DFT results

SevenNet-0+D3(BJ) (machine-learned potential) gives Ce₂HfO₆ (P-3m1) (-3% uniaxial strain along [0001]) a volume of 12.3 Å³ per atom.
HSE06+BSE predicts that CCl3F3Ge (C2/m) (on the lattice of CCl3F3Si) has a binding energy of the lowest direct exciton of 2.543 eV, an energy of the lowest bright exciton of 4.033 eV and a refractive index at 589 nm with excitons of 1.702.
r²SCAN predicts that In₃Sn₄ (C2/m) has an energy of formation of 0.12 eV per atom.
CAM-B3LYP gives NaAlTiSe4 (I-4) a calculated band gap of 5.31 eV.